DFT results

Ni at the Σ3 (111)[1-10] symmetric tilt grain boundary of bcc W, one solute atom per 0.70 nm² by DFT (r2SCAN) (remark: this method missed its lab check) -> segregation energy from a substitutional site in bulk W (negative if bound) (most stable site) -2.06 eV
gaseous AlMe2(tBu), name: (tert-butyl)dimethylaluminium by ωB97M-V//ωB97X-D3(BJ) (remark: the ion is at best metastable) -> Al 3p share of the extra electron's orbital in the relaxed anion 58 %, Al 3s share of the extra electron's orbital in the relaxed anion 14 %, H 1s share of the extra electron's orbital in the relaxed anion 7 %, C 2p share of the extra electron's orbital in the relaxed anion 6 %, share of the extra electron's orbital in the relaxed anion that lies outside the free atoms' occupied shells 12 %, root-mean-square radius of the extra electron's orbital in the relaxed anion 2.5 Å
H–In pair (neutral atoms, isolated), lowest electronic state found, classical scattering by the repulsive part of the potential, by centre-of-mass energy by scalar-relativistic Hartree-Fock (remark: not checked against measurements) -> momentum-transfer cross section (at 100 eV) 1.12 Å², momentum-transfer cross section (at 300 eV) 0.532 Å², momentum-transfer cross section (at 1000 eV) 0.196 Å², momentum-transfer cross section (at 3000 eV) 0.0627 Å²
Y,Ce-codoped m-Hf0.5Zr0.5O2 (P21/c), 12.5% Y and 6.25% Ce per cation site, compensating V_O on 3.12% of O sites, stress-free, one quasi-random Hf13Zr13Y4Ce2O62 cell by r2SCAN+rVV10 (remark: the monoclinic phase is strongly distorted) -> mean static permittivity (at fixed strain) 19.4, lowest principal static permittivity (at fixed strain) 18.0, middle principal static permittivity (at fixed strain) 18.9, highest principal static permittivity (at fixed strain) 21.4
SiC [P63mc], 4H polytype, in shear on (10-11) along [-12-10], other stresses relaxed by RPBE (remark: not checked against measurements) -> engineering shear strain at the peak stress 28 %
amorphous SiO2 with 4.1 Si-CH3 groups/nm², C atom (in C5H2F6O2; bonded to O and 2 C, and to C of the surface) of reacted hexafluoroacetylacetone (enol) (turned into C6H5F6O2 (with CH3 from the slab, on Si)), coverage 0.69 per nm² by HSE06 ΔSCF on r2SCAN+rVV10 geometries (remark: not checked against measurements; one small patch, and a learned potential made the glass; other products may be lower) -> core-level C 1s binding-energy shift (relative to C bonded to O and 2 C in gaseous Hhfac, 1.23, 1.43 and 1.54 Å from its heavy neighbours) -1.65 eV
amorphous In-Ga-Zn oxide (In:Ga:Zn = 3:1:2), In atom (bonded to 5 O; 2.73 Å from the defect) at an O vacancy (charge +2; the missing O was bonded to 3 In; nearest metals In at 2.1 Å, In at 2.2 Å, In at 2.6 Å, In at 2.7 Å and Zn at 3.6 Å) by HSE06 on r2SCAN geometries (remark: such values missed their lab check, which had only other elements; a learned potential made the glass) -> quadrupole coupling C_Q of ¹¹⁵In 126 MHz
non-crystalline InGaZnO4, O atom (neighbours Ga at 1.89 Å (which has 4 O), Zn at 2.11 Å (5 O), In at 2.15 Å (5 O), In at 2.54 Å (6 O); 2.41 Å from the defect) at interstitial H (charge -1; as H on metal; nearest metals Zn at 1.8 Å, Ga at 1.8 Å, In at 2.1 Å, In at 2.7 Å and Zn at 3.1 Å) by HSE06 on r2SCAN geometries (remark: such values missed their lab check; a learned potential made the glass; usually not the lowest form at this charge; the sign means little, as η is near 1) -> quadrupole coupling C_Q of ¹⁷O 4.02 MHz, field-gradient asymmetry η 0.81